First-principles data

crystal, system, method, remark, IIR per cell (E ⊥ surface) [km/mol]
α-cristobalite SiO2(101) slab bearing 4.9 single silanols (≡Si-OH) per square nanometer of surface, "band of the bend of CH bonded to two C and Ru (mixed with the Si-O stretch of OH bonded to Ru and Si; the 5th highest in wavenumber of 5 such; 7 modes per cell) at the reacting site after the step O-H* + RuCp2 → O-Ru(C5H5)* + CpH, cell covering 1.6 square nanometres", rev-vdW-DF2, not checked against measurements; the product may have lower forms, 91